Simulation summary

At the rVV10 level, CuAg3Br4Cl4 (C2/m) shows a volume of 25.9 Å³ per atom. According to DD-RSH-CAM, Zn4OS3 (Pmn21) has a calculated smallest direct gap of 3.655 eV.